First-principles data

An O atom (neighbours Zn at 1.90 Å (which has 3 O), Zn at 1.90 Å (3 O), Zn at 1.95 Å (4 O); 2.81 Å from the defect) at an O vacancy holding one H (charge +1; as H on metal; the missing O was bonded to 1 In and 2 Zn; nearest metals In at 1.9 Å, Zn at 2.2 Å, Zn at 2.3 Å, Zn at 3.3 Å and In at 4.1 Å) in amorphous InGaZnO$_{4}$ with a low mass density of 5.24 g cm⁻³ was studied in HSE06 on r²SCAN geometries (remark: such values missed their lab check; a learned potential made the glass; includes a lasting rearrangement of the glass), where its C_Q (e²qQ/h) of ¹⁷O equals 5.31 MHz and its EFG asymmetry parameter η equals 0.52.